alpha-Al2O3, Al-site vanadium, q = -1, spin state 2S = 3
functional: PBEsol (partly with r2SCAN force constants) + T-matrix
remark: not checked against measurements; the defect's scattering is probably a little low; a charged defect's resonance can depend on the cell's size; leaves out scattering by the defect's spin or reorientation
lowest phonon scattering resonance frequency (sharp or broad) from phase-shift analysis: 10 THz

α-Ga2O3 (R-3c), interstitial Cu, charge +1
functional: HSE06 (partly with r2SCAN force constants) + T-matrix
remark: not checked against measurements; the defect's scattering is probably a little low; a charged defect's resonance can depend on the cell's size; rough, as an atom is too loosely held to be harmonic
lowest phonon scattering resonance frequency (sharp or broad) from phase-shift analysis: 1.8 THz